First-principles data

At the r²SCAN+rVV10 level, one He atom in SiO₂ (amorphous, ordinary density, from bond switching) (at one cell's lowest site, centred 3.1 Å from the nearest atom of the undisturbed glass, closest contact He to O 3.11 Å, at rest) (remark: the glass is a bond-switching model) shows a helium partial charge from Bader analysis of -0.01 e, a maximum displacement magnitude among the glass matrix atoms of 0.02 Å and an E_strain (glass) of 0.00 eV.